Compound, Space group, System, Theory, Result
epsilon-triiron nitride, -, -, PBEsol+DMFT, largest lasting moment of a d shell in the paramagnet 1.535 μB; largest instantaneous moment of a d shell 2.282 μB; mass enhancement of the quasiparticles 3.506
TiHf3S5Se3, "P3m1, No. 156", -, PBEsol+DMFT, largest lasting moment of a d shell in the paramagnet 0.064 μB; largest instantaneous moment of a d shell 1.429 μB
ZrHfNiSi3, "Amm2, No. 38", -, PBEsol+DMFT, largest lasting moment of a d shell in the paramagnet 0.073 μB; largest instantaneous moment of a d shell 1.026 μB; mass enhancement of the quasiparticles 1.091
ordered NiTe0.25S0.75, "Pm, No. 6", -, PBEsol+DMFT, largest lasting moment of a d shell in the paramagnet 0.108 μB; largest instantaneous moment of a d shell 1.087 μB; mass enhancement of the quasiparticles 1.329
Nb3Mo3N4, "P4mm, No. 99", -, PBEsol+DMFT, largest lasting moment of a d shell in the paramagnet 0.092 μB; largest instantaneous moment of a d shell 1.727 μB; mass enhancement of the quasiparticles 1.113
Mo4C3, "I4/mmm, No. 139", -, PBEsol+DMFT, largest lasting moment of a d shell in the paramagnet 0.072 μB; largest instantaneous moment of a d shell 1.743 μB; mass enhancement of the quasiparticles 1.099
delafossite copper aluminum oxide, "R-3m, No. 166", -, PBEsol+DMFT, largest lasting moment of a d shell in the paramagnet 0.007 μB; largest instantaneous moment of a d shell 0.365 μB
ZrPdAg, "I4mm, No. 107", -, PBEsol+DMFT, largest lasting moment of a d shell in the paramagnet 0.016 μB; largest instantaneous moment of a d shell 0.776 μB; mass enhancement of the quasiparticles 1.005
TiSiC2, "R3m, No. 160", at 4.5 GPa, PBEsol+DMFT, largest lasting moment of a d shell in the paramagnet 0.000 μB; largest instantaneous moment of a d shell 1.466 μB
FeCo3Sn8, "P422, No. 89", -, PBEsol+DMFT, largest lasting moment of a d shell in the paramagnet 0.682 μB; largest instantaneous moment of a d shell 1.845 μB; mass enhancement of the quasiparticles 1.472
VZrCrRu, "P4mm, No. 99", -, PBEsol+DMFT, largest lasting moment of a d shell in the paramagnet 0.596 μB; largest instantaneous moment of a d shell 2.125 μB; mass enhancement of the quasiparticles 1.433
V2AlC MAX phase, P63/mmc, -0.5% biaxial strain in the (11-20) plane, PBEsol+DMFT, largest lasting moment of a d shell in the paramagnet 0.133 μB; largest instantaneous moment of a d shell 1.788 μB; mass enhancement of the quasiparticles 1.213
Ba2TiSnS6, Fm-3m, -, PBEsol+DMFT, largest lasting moment of a d shell in the paramagnet 0.059 μB; largest instantaneous moment of a d shell 1.454 μB
PtNi, "R-3m, No. 166", on the lattice of CuNi, PBEsol+DMFT, largest lasting moment of a d shell in the paramagnet 0.288 μB; largest instantaneous moment of a d shell 1.014 μB; mass enhancement of the quasiparticles 1.719
CaTiPt2Ga, I-4m2, -, PBEsol+DMFT, largest lasting moment of a d shell in the paramagnet 0.233 μB; largest instantaneous moment of a d shell 1.614 μB; mass enhancement of the quasiparticles 1.120
CuAgMnSbS4, "I-4, No. 82", -, PBEsol+DMFT, largest lasting moment of a d shell in the paramagnet 4.347 μB; largest instantaneous moment of a d shell 4.409 μB
ZrVAg, "P4/nmm, No. 129", -, PBEsol+DMFT, largest lasting moment of a d shell in the paramagnet 0.274 μB; largest instantaneous moment of a d shell 1.924 μB; mass enhancement of the quasiparticles 1.185
AgCuN2, "C2/m, No. 12", -, PBEsol+DMFT, largest lasting moment of a d shell in the paramagnet 0.021 μB; largest instantaneous moment of a d shell 0.603 μB; mass enhancement of the quasiparticles 1.006
TiSnS3Se, Pm, at 2 GPa, PBEsol+DMFT, largest lasting moment of a d shell in the paramagnet 0.000 μB; largest instantaneous moment of a d shell 1.428 μB; mass enhancement of the quasiparticles 1.023
YNiAuZn, "R3m, No. 160", +0.75% biaxial strain in the (0001) plane, PBEsol+DMFT, largest lasting moment of a d shell in the paramagnet 0.055 μB; largest instantaneous moment of a d shell 0.941 μB; mass enhancement of the quasiparticles 1.116
IrNiSi4, "R-3m, No. 166", -, PBEsol+DMFT, largest lasting moment of a d shell in the paramagnet 0.000 μB; largest instantaneous moment of a d shell 0.980 μB; mass enhancement of the quasiparticles 1.021
MoBr6, "P-31m, No. 162", at 3 GPa, PBEsol+DMFT, largest lasting moment of a d shell in the paramagnet 0.107 μB; largest instantaneous moment of a d shell 1.778 μB
monoclinic NbTe2, C2/m, -, PBEsol+DMFT, largest lasting moment of a d shell in the paramagnet 0.133 μB; largest instantaneous moment of a d shell 1.748 μB; mass enhancement of the quasiparticles 1.099
Ti2Se, P63/mmc, on the lattice of Hf2Se, PBEsol+DMFT, largest lasting moment of a d shell in the paramagnet 0.202 μB; largest instantaneous moment of a d shell 1.664 μB; mass enhancement of the quasiparticles 1.299